First-principles data

tetragonal (P42/nmc) ZrO2 co-doped with 3.12 at.% Zn and 3.12 at.% Mo (cation basis), stress-free, one quasi-random Zr30ZnMoO64 cell by LDA (remark: the same calculation in r2SCAN+rVV10 missed its lab check) => mean static permittivity (at fixed strain) 39.5, lowest principal static permittivity (at fixed strain) 21.9, middle principal static permittivity (at fixed strain) 46.9, highest principal static permittivity (at fixed strain) 49.7
ZnO (P63mc) with F on 6.25% of the O sites (2.6×10²¹ cm⁻³), periodic array of neutral dopants, at the undoped r2SCAN lattice, no spin-orbit coupling by r2SCAN (remark: not checked against measurements) => shift of the valence band edge on doping (aligned at the host's cores) -0.022 eV, spectral weight kept by the valence band edge 83 %, share of the valence band edge on F 0.1 %, shift of the conduction band edge on doping (aligned at the host's cores) -0.203 eV, spectral weight kept by the conduction band edge 98 %, share of the conduction band edge on F 1.6 %
a-SiO2 surface at a coverage of 4.1 OH/nm², band of the Hf-N stretch of N bonded to two C and Hf (mixed with the rock of CH3 bonded to N; the higher in wavenumber of 2 such; one mode per cell) at the reacting site before the step O-H* + O-Hf(C5H5)(NMe2)2* → (O)2Hf(C5H5)(NMe2)* + HNMe2 (earlier: HfCp(NMe2)3 binds at O-H and loses NMe2 as HNMe2), 1.5 nm² cell by rev-vdW-DF2 (remark: one small patch, and a learned potential made the glass) => mean length of the stretching bonds 2.015 Å
clean (110) surface of molybdenum, reaction MoCl5 → MoCl4* + Cl* at a full inhibitor layer of butanethiol (bound by BuSH → C4H9S* + ½ H2; 5.9 per nm²), 1.54 nm² cell by rev-vdW-DF2//r2SCAN+rVV10 (remark: not checked against measurements; its electronic state is in doubt; the inhibitors move aside, over an unknown barrier) => reaction energy (from the separated reactants to the adsorbed products) -1.17 eV
dicobalt hexacarbonyl tert-butylacetylene adsorbed on hydroxylated bixbyite Y2O3(111), with 3.1 bridging OH per nm², coverage 0.52 per nm², intact by r2SCAN+rVV10 => largest change in Co-Co bond length on adsorption 0.022 Å
MgCp2 adsorbed on θ-TaN(0001), with a full layer of NH in the places of the next N, coverage 1.12 per nm², intact by r2SCAN+rVV10 (remark: an idealized termination) => net Bader charge on the adsorbate 0.00 e, work function change on adsorption 0.04 eV
InGaZnO4 in the amorphous phase, Ga atom (bonded to 5 O; to 6 O without the defect; 2.08 Å from the defect) at an O vacancy (charge +2; the missing O was bonded to 1 In, 1 Ga and 1 Zn; nearest metals Ga at 2.1 Å, Zn at 2.1 Å, In at 2.5 Å, Ga at 3.0 Å and Zn at 3.4 Å) by LAK on r2SCAN geometries (remark: such values missed their lab check; a learned potential made the glass) => quadrupole coupling C_Q of ⁷¹Ga 12.3 MHz
BN (F-43m), in shear on (111) along [11-2], other stresses relaxed by r2SCAN => strain energy (at 21% shear strain) 242.8 meV/atom, strain energy (at 24.5% shear strain) 318.2 meV/atom, strain energy (at 28% shear strain) 399.3 meV/atom, strain energy (at 30.6% shear strain) 463.8 meV/atom, strain energy (at 31.5% shear strain) 483.2 meV/atom, strain energy (at 32.4% shear strain) 500.3 meV/atom
a free-standing (111) film of 5 cation layers cut from polar orthorhombic (Pca21) HfO2, polar axis c, at -1.5% biaxial strain, with 1 × (OH⁻ added on the positive face and H⁺ added on the negative face) per 44 Å² cell by one-shot HSE06 on r2SCAN+rVV10 orbitals and geometries (remark: not checked against measurements; sensitive to the arrangement of H; the k-mesh can miss a band edge) => electron affinity (from the bulk band edge, polarization's positive face) 1.46 eV, electron affinity (from the bulk band edge, polarization's negative face) 1.15 eV
the reaction CuCl* + Zn* → ZnCl* + Cu* on Cu(111) by harmonic transition-state theory on r2SCAN+rVV10//rev-vdW-DF2 (remark: the same calculation in rev-vdW-DF2 missed its lab check on barriers; the saddle is only one stage's, and another may be higher; DFT didn't follow the whole path) => log10 of the backward rate constant in s⁻¹ (300 °C, per site at unit coverages) 12.1
amorphous Si3N4 film surface with NH2 and NH site densities of 4.3 and 4.3 nm⁻², respectively, reaction [C2H3O2]* + Hf(MeCp)2Me(OMe) → Me* + [C2H3O2]Hf(MeCp)2(OMe) (Hf(MeCp)2Me(OMe) = methoxo(methyl)bis(methylcyclopentadienyl)hafnium) at a full inhibitor layer of acetic acid (bound by AcOH + NH2* → C2H3O2* + NH3; 4.3 per nm²), 1.16 nm² cell, gas at 10 Pa by transition-state theory on r2SCAN+rVV10 (remark: not checked against measurements; an unconfirmed saddle; its edge-sharing tetrahedra may be unusually reactive; one patch of a glass that a learned potential made; the slab has a lower form; with estimated vibrations) => log10 of the prefactor of the reaction from the adsorbed state in s⁻¹ (250 °C) 9.8, log10 of the rate constant of the reaction from the adsorbed state in s⁻¹ (250 °C) -17.5
an extra O atom in amorphous Ru37Ta37N26, in one cell, at the highest saddle of the easiest endless path, with nearby atoms Ta 1.97, Ta 1.97, Ru 2.18 Å away by r2SCAN (remark: a learned potential made the glass) => imaginary vibrational frequency of O in the fixed host (lowest of three modes) 190 cm⁻¹, vibrational frequency of O in the fixed host (middle of three modes) 388 cm⁻¹, vibrational frequency of O in the fixed host (highest of three modes) 694 cm⁻¹
one O atom filling a single Pt vacancy 1.0 Å beneath the Si-terminated (011) facet of PtSi, axes b < a < c, O relaxes off the site by rev-vdW-DF2 => height of O above the clean surface's top atoms 0.59 Å, displacement of O from the lattice site 1.70 Å, distance from O to the nearest Si 1.71 Å, Bader charge of O -1.56 e, largest displacement of a host atom 0.91 Å
gas-phase dissociation GaMe2(iPr)⁻ → GaMe2⁻ + iPr by ωB97M-V//ωB97X-D3(BJ) (remark: not checked against measurements; the ion is at best metastable) => dissociation energy at 0 K 1.76 eV
In-Zn-O in the amorphous phase (In:Zn at. ratio 1:1), hydroxyl's O at interstitial H (charge +1) by r2SCAN with half a core hole (remark: such values missed their lab check; a learned potential made the glass; some sites aren't minima in HSE06; most sites include a lasting rearrangement of the glass) => onset of the O K-edge absorption (where the cross-section reaches 0.25 Mb, with 1 eV broadening, calibrated to ZnO's measured peak, mean over 15 sites) 533.21 eV, onset of the O K-edge absorption (where the cross-section reaches 0.25 Mb, with 1 eV broadening, calibrated to ZnO's measured peak, lowest of 15 sites) 532.12 eV, onset of the O K-edge absorption (where the cross-section reaches 0.25 Mb, with 1 eV broadening, calibrated to ZnO's measured peak, highest of 15 sites) 533.95 eV, scatter (1σ) of the onset of the O K-edge absorption (over 15 sites) 0.56 eV, onset of the O K-edge absorption (where the cross-section reaches 0.25 Mb, with 1 eV broadening, calibrated to ZnO's measured peak, mean over the 5 sites where it's bonded to 2 In and 1 Zn) 532.99 eV, onset of the O K-edge absorption (where the cross-section reaches 0.25 Mb, with 1 eV broadening, calibrated to ZnO's measured peak, mean over the 4 sites where it's bonded to 3 In) 532.91 eV
rutile TiO2 (P42/mnm), vacancy of O, charge +1, spin 1/2, about Cs symmetry, nucleus: O with 3 Ti at 1.87 to 1.99 Å, 1.99 Å from the atom with the most spin by PBEsol on HSE06 geometries (remark: the defect's images may have set the spin's place; its structure isn't quite that of the measured centre; the sign means little, as η is near 1) => quadrupole coupling eQVzz/h of ¹⁷O 0.78 MHz